Computed values

crystal & case & functional & remark & result \\
\hline
amorphous MoO$_{3}$ slab with a surface OH density of 4.1 per nm², modeling the native oxide on molybdenum & (cyclopentadienyl)trimethoxohafnium adsorbed, 1.46 nm² supercell & transition-state theory on optB88-vdW//r²SCAN+rVV10 & not checked against measurements; includes a rearrangement of the surface; one patch of a glass that a learned potential made & Arrhenius activation energy of molecular desorption at 250 °C 1.99 eV; base-10 logarithm of the rate constant for desorption of the intact molecule in s⁻¹ at 150 °C -1.3; base-10 logarithm of the rate constant for desorption of the intact molecule in s⁻¹ at 250 °C 3.3; base-10 logarithm of the rate constant for desorption of the intact molecule in s⁻¹ at 350 °C 6.3; base-10 logarithm of the rate constant for desorption of the intact molecule in s⁻¹ at 450 °C 8.5 \\
single Cu adatom on 1 ML pseudomorphic Cu/W(110) & - & transition-state theory on r²SCAN+rVV10 & not checked against measurements; the added element's arrangement is assumed; the prefactor is assumed, and may be tenfold off; only a scale, as the barrier is under 3 kT & exchange rate per path with a surface atom at 25 °C 6.4e+11 s⁻¹; exchange rate per path with a surface atom at 100 °C 8.1e+11 s⁻¹; exchange rate per path with a surface atom at 250 °C 1.1e+12 s⁻¹; exchange rate per path with a surface atom at 400 °C 1.2e+12 s⁻¹ \\